rev-vdW-DF2//r²SCAN+rVV10 gives the etch step *MoBr2 + *Br → MoBr3(g) (the Mo is an adatom, and takes Br from the terrace) on Mo(110) with 0.9 Br/nm² on the terrace (periodic surface cell, 1.12 nm² in area) (remark: not checked against measurements; other bonds change too; the open-shell product is less sure) a ΔE_rxn (to separated products) of 6.49 eV and an energy to desorb the gaseous product of 5.95 eV.

RPBE//rev-vdW-DF2 gives the reaction cyclo[C(CHCH2)CHCHCHCHCH]* + O* → cyclo[C(CHCH)CHCHCHCHCH]* + OH* on Ru(10-15) (remark: not checked against measurements) a reaction energy for separately adsorbed reactants and products of 0.47 eV.